When [Ge(C9H6NO)(OH)4]⁻(aq) (octahedral, singlet, ligand bound by 1 phenolic O and 1 ring N; ligand, in any protonation state: 8-hydroxyquinolinate) is calculated with B3LYP-D4/C-PCM with no outer waters, the highest harmonic wavenumber is 3819 cm-1.
We ran B3LYP-D4/C-PCM with no outer waters on aqueous [Ca(SO4)(OH)(H2O)5]⁻ (distorted pentagonal bipyramidal, singlet, ligand bound by 1 sulfuryl O; ligand, in any protonation state: sulfate) and found that its highest harmonic wavenumber is 3845 cm-1.
When aqueous-phase [As(C2H4NO2)2(OH)] (seesaw, singlet, ligand bound by 2 amine N and 1 carboxyl O; ligand, in any protonation state: glycinate) is calculated with B3LYP-D4/C-PCM with no outer waters, the highest harmonic wavenumber is 3554 cm-1.